Simulation summary

| Formula | Symmetry | System | Theory | Formation energy [eV] |
|---|---|---|---|---|
| iron diarsenide | Pnnm, #58 | neutral vacancy on the Fe sublattice (V<sub>Fe</sub>), Fe-rich limit, 24-atom supercell | DFT-PBEsol | 2.4 |